Q: What does rVV10 give for a sheet of HfTiVSe6 (Cm) (2 layers)?
A: The computed band gap is 0.00 eV.

Task: estimate the r²SCAN result for monoclinic Mg2Hg2STe3 (No. 6).
Answer: computed band gap 0.52 eV